## ZrMn6AlIn3Sn2 [P-6m2], no spin
MS-PBEl results
near-Fermi-level density of states (DOS, window half-width ≈ 0.4 eV): 1.159 states/eV per atom

## Hf3SnSe7Te [P3m1]
r2SCAN meta-GGA results
near-Fermi-level density of states (DOS, window half-width ≈ 0.4 eV): 0.151 states/eV per atom

## Ti2WMoCo8 [P3m1], +5.4% shear strain between [0001] and [1-100]
optPBE-vdW results
near-Fermi-level density of states (DOS, window half-width ≈ 0.4 eV): 1.496 states/eV per atom
spin polarisation near the Fermi level: -17.43 %
maximum atom-resolved spin moment: 1.020 Bohr magnetons

## Zr2CrMnCo2 [Cmcm, no. 63], +3% biaxial strain in the (100) plane
DFT (PBEsol) results
remark: doubtful
near-Fermi-level density of states (DOS, window half-width ≈ 0.4 eV): 1.251 states/eV per atom
spin polarisation near the Fermi level: -8.06 %
maximum atom-resolved spin moment: 1.802 Bohr magnetons
E_strain: 25.73 meV atom⁻¹
average in-plane stress (tensile positive): 9.454 GPa

## TaNb3W2Mo6 [Immm, no. 71], at 3 GPa
SOGGA results
near-Fermi-level density of states (DOS, window half-width ≈ 0.4 eV): 0.515 states/eV per atom

## Ta5NbMo6 [Immm]
DFT (PBEsol) results
near-Fermi-level density of states (DOS, window half-width ≈ 0.4 eV): 0.708 states/eV per atom

## IrCo2Ni2 [P4/n, no. 85]
BEEF-vdW results
near-Fermi-level density of states (DOS, window half-width ≈ 0.4 eV): 1.355 states/eV per atom
spin polarisation near the Fermi level: -31.78 %
maximum atom-resolved spin moment: 1.713 Bohr magnetons

## Ti3MoCo2 [P-3m1, no. 164], on the lattice of Ti3MoRh2
BEEF-vdW results
near-Fermi-level density of states (DOS, window half-width ≈ 0.4 eV): 0.738 states/eV per atom
spin polarisation near the Fermi level: 13.60 %
maximum atom-resolved spin moment: 0.748 Bohr magnetons